Calculated properties

- HfWTi2Si4 (Pmm2): PBEsol (remark: without LO-TO splitting) highest phonon wavenumber at q = 0 (without LO–TO splitting) 417 1/cm